We ran DFT (r2SCAN) on MgPd3Ga2 (P4/mmm, no. 123) and found that its interband ε2 (3 eV) is 7.7 and its interband ε2 (5 eV) is 6.5.

We ran DFT (r2SCAN) on Li2Nb2OsIrGa2 (P-4m2, no. 115) and found that its interband ε2 (3 eV) is 17 and its interband ε2 (5 eV) is 21.

When Ta2VPtN (P4/mmm, no. 123) is calculated with DFT (r2SCAN), the interband ε2 (3 eV) is 16 and the interband ε2 (5 eV) is 13.

We ran DFT (r2SCAN) on Nb4Rh (R-3m, no. 166) and found that its interband ε2 (3 eV) is 16 and its interband ε2 (5 eV) is 14.

When HoNiSi2 (Cmcm, no. 63) is calculated with DFT (r2SCAN), the interband ε2 (3 eV) is 14 and the interband ε2 (5 eV) is 9.5.

When DyCuSn (P63/mmc, no. 194) is calculated with DFT (r2SCAN), the interband ε2 (3 eV) is 9.1 and the interband ε2 (5 eV) is 9.8.

We ran DFT (r2SCAN) on La2Pt6GaSi (Pmmn) and found that its interband ε2 (0.5 eV) is 82, its interband ε2 (0.75 eV) is 44, its interband ε2 (1 eV) is 28, its interband ε2 (1.25 eV) is 21, its interband ε2 (1.5 eV) is 22 and its interband ε2 (2 eV) is 18.

We ran DFT (r2SCAN) on ScZrB24 (R-3m) and found that its interband ε2 (3 eV) is 10 and its interband ε2 (5 eV) is 11.

When La2Ni4SnGe3 (P-4m2, no. 115) is calculated with DFT (r2SCAN), the interband ε2 (0.5 eV) is 59, the interband ε2 (0.75 eV) is 37, the interband ε2 (1 eV) is 26, the interband ε2 (1.25 eV) is 18, the interband ε2 (1.5 eV) is 15 and the interband ε2 (2 eV) is 14.

We ran DFT (r2SCAN) on LaFeSiN (P4/nmm, no. 129) and found that its interband ε2 (3 eV) is 10 and its interband ε2 (5 eV) is 6.4.

We ran DFT (r2SCAN) on BaMg2In2 (I4/mmm, no. 139) and found that its interband ε2 (3 eV) is 12 and its interband ε2 (5 eV) is 3.7.

We ran DFT (r2SCAN) on BaPtGe2 (Cmcm, no. 63) and found that its interband ε2 (3 eV) is 11 and its interband ε2 (5 eV) is 7.0.

We ran DFT (r2SCAN) on LaY2Al2 (P4/mbm) and found that its interband ε2 (0.5 eV) is 86, its interband ε2 (0.75 eV) is 54, its interband ε2 (1 eV) is 36, its interband ε2 (1.25 eV) is 26, its interband ε2 (1.5 eV) is 18 and its interband ε2 (2 eV) is 12.

We ran r2SCAN+rVV10 on SrCaRhSi (R3m) and found that its interband ε2 (0.5 eV) is 55, its interband ε2 (0.75 eV) is 17, its interband ε2 (1 eV) is 8.3, its interband ε2 (1.25 eV) is 12, its interband ε2 (1.5 eV) is 10 and its interband ε2 (2 eV) is 6.0.

When AuGaGe (F-43m, no. 216) is calculated with DFT (r2SCAN), the interband ε2 (0.5 eV) is 34, the interband ε2 (0.75 eV) is 37, the interband ε2 (1 eV) is 39, the interband ε2 (1.25 eV) is 25, the interband ε2 (1.5 eV) is 21 and the interband ε2 (2 eV) is 35.

When TiNbMoIr (F-43m) is calculated with DFT (r2SCAN), the interband ε2 (3 eV) is 29 and the interband ε2 (5 eV) is 16.

We ran DFT (r2SCAN) on Hf5Ga3 (P63/mcm) and found that its interband ε2 (0.5 eV) is 30, its interband ε2 (0.75 eV) is 26, its interband ε2 (1 eV) is 28, its interband ε2 (1.25 eV) is 29, its interband ε2 (1.5 eV) is 25 and its interband ε2 (2 eV) is 24.

When La2Ni3CuGe4 (P-4m2) is calculated with DFT (r2SCAN), the interband ε2 (3 eV) is 11 and the interband ε2 (5 eV) is 9.6.

We ran DFT (r2SCAN) on La3Rh3Ga (Cmcm, no. 63) and found that its interband ε2 (3 eV) is 15 and its interband ε2 (5 eV) is 7.8.

We ran DFT (r2SCAN) on Zr4Pt2In5 (P2/m, no. 10) and found that its interband ε2 (0.5 eV) is 63, its interband ε2 (0.75 eV) is 44, its interband ε2 (1 eV) is 33, its interband ε2 (1.25 eV) is 28, its interband ε2 (1.5 eV) is 30 and its interband ε2 (2 eV) is 24.

We ran DFT (r2SCAN) on CsKBiO3 (C2/c, no. 15) and found that its interband ε2 (0.5 eV) is 0.60, its interband ε2 (0.75 eV) is 0.71, its interband ε2 (1 eV) is 1.2, its interband ε2 (1.25 eV) is 0.31, its interband ε2 (1.5 eV) is 0.05 and its interband ε2 (2 eV) is 0.00.

When Sc2PdGa2 (C2/m, no. 12) is calculated with DFT (r2SCAN), the interband ε2 (3 eV) is 10 and the interband ε2 (5 eV) is 10.

When Sr3Ca3Au4 (Amm2, no. 38) is calculated with DFT (r2SCAN), the interband ε2 (3 eV) is 2.1 and the interband ε2 (5 eV) is 3.6.

When SrNi2BiSb (P21/m, no. 11) is calculated with DFT (r2SCAN), the interband ε2 (3 eV) is 11 and the interband ε2 (5 eV) is 6.1.

When TiVCAs (P-3m1, no. 164) is calculated with DFT (r2SCAN), the interband ε2 (3 eV) is 13 and the interband ε2 (5 eV) is 13.

We ran DFT (r2SCAN) on NiZrSe2 (P2/m) and found that its interband ε2 (3 eV) is 15 and its interband ε2 (5 eV) is 5.4.

When Zr3Se2 (I4/mmm, no. 139) is calculated with r2SCAN+rVV10, the interband ε2 (0.5 eV) is 14, the interband ε2 (0.75 eV) is 8.6, the interband ε2 (1 eV) is 17, the interband ε2 (1.25 eV) is 19, the interband ε2 (1.5 eV) is 16 and the interband ε2 (2 eV) is 10.

When CoRhAs (F-43m) is calculated with DFT (r2SCAN), the interband ε2 (3 eV) is 11 and the interband ε2 (5 eV) is 6.2.

When NiBiSb (Pmn21, no. 31) is calculated with DFT (r2SCAN), the interband ε2 (3 eV) is 17 and the interband ε2 (5 eV) is 6.0.

We ran DFT (r2SCAN) on Y2ScZn3 (P-3m1, no. 164) and found that its interband ε2 (0.5 eV) is 10, its interband ε2 (0.75 eV) is 5.8, its interband ε2 (1 eV) is 12, its interband ε2 (1.25 eV) is 19, its interband ε2 (1.5 eV) is 19 and its interband ε2 (2 eV) is 17.

We ran DFT (r2SCAN) on Y2Pt2Ga (C2/c, no. 15) and found that its interband ε2 (3 eV) is 8.4 and its interband ε2 (5 eV) is 8.3.

When Gd4BC2Br3 (P21/m, no. 11) is calculated with DFT (r2SCAN), the interband ε2 (3 eV) is 4.2 and the interband ε2 (5 eV) is 4.6.